Within r2SCAN meta-GGA, MoNb2 [#139] is found to have a states at the Fermi level of 0.85 per eV per atom.

CoSr2TlO5 [#36] was studied in r²SCAN+U, where its mean electron mass equals 0.61 m_e.

C12H15ClN2OS [#2] was studied in r²SCAN with spin–orbit coupling, where its valence spin splitting equals 0.00 meV, its valence spin splitting coefficient α equals 0.00 eV Å, its conduction spin splitting equals 0.00 meV and its conduction spin splitting coefficient α equals 0.00 eV Å.

Within r2SCAN meta-GGA, CaCm2H8 [Immm] is found to have a mean electron mass of 0.98 m_e.

Pt5CoFe2 [#55] was studied in r2SCAN meta-GGA, where its resistivity times mean free path along worst axis equals 17.0 ×10⁻¹⁶ Ω m² and its spin polarisation of current equals 47 %.

AlIn2Mg6 [#189] was studied in r2SCAN meta-GGA, where its states at the Fermi level per eV per atom of its element (In 5s) equals 0.088, its states at the Fermi level per eV per atom of its element (In 5p) equals 0.44 and its states at the Fermi level per eV per atom of its element (Al 3p) equals 0.35.

Within r2SCAN meta-GGA, Bi2Rh2Y [#59] is found to have an energy of formation of -0.52 eV/atom.

Within r2SCAN meta-GGA, Ni5Ca2Si4 [#69] is found to have a volume of 14.9 Å³/atom.

Within r2SCAN meta-GGA, IrRuSrSi2 [#119] is found to have an elastic constant (C11) of 253 GPa, an elastic constant (C12) of 93.1 GPa, an elastic constant (C13) of 48.4 GPa, an elastic constant (C33) of 105 GPa, an elastic constant (C44) of 78.7 GPa and an elastic constant (C66) of 122 GPa.

Within r2SCAN meta-GGA, SnCoY [#189] is found to have a plasma frequency of 1.76 eV, a rms Fermi velocity of 2.41 ×10⁵ m/s, a resistivity times mean free path of 42.0 ×10⁻¹⁶ Ω m², a lowest plasma frequency of 1.65 eV, a highest plasma frequency of 1.96 eV and a resistivity times mean free path along best axis of 32.9 ×10⁻¹⁶ Ω m².

Cd3AgK4F12 [#229] was studied in r2SCAN meta-GGA, where its calculated band gap equals 0.39 eV.

Within r2SCAN meta-GGA, Cu2LaGeP [#129] is found to have a wavelength (dip in reflectance) of 660 nm and a reflectance (dip in reflectance) of 46 %.

Within r2SCAN meta-GGA, BaAuInGa2 [Imm2] is found to have a mean Bader basin volume (Ba) of 26.5 Å³, a mean Bader basin volume (Au) of 28.4 Å³, a mean Bader basin volume (In) of 23.4 Å³ and a mean Bader basin volume (Ga) of 21.6 Å³.

Within r2SCAN meta-GGA, AlGa2Ni5 [#139] is found to have an energy of formation of -0.37 eV/atom.

Within r2SCAN meta-GGA, La3In4Ga2 [C2/m] is found to have a colour CIELAB (L*) of 74, a colour CIELAB (a*) of 1, a colour CIELAB (b*) of -1 and a colour CIELAB (C*) of 1.

LaCoO3 [R-3c] was studied in r²SCAN+U, where its field gradient Vzz (La) equals 4.78 ×10²¹ V/m², its field gradient's asymmetry (La) equals 0.00, its quadrupole coupling size (La) equals 23.8 MHz, its highest NQR line (La) equals 5.10 MHz, its field gradient Vzz (Co) equals -2.68 ×10²¹ V/m² and its field gradient's asymmetry (Co) equals 0.00.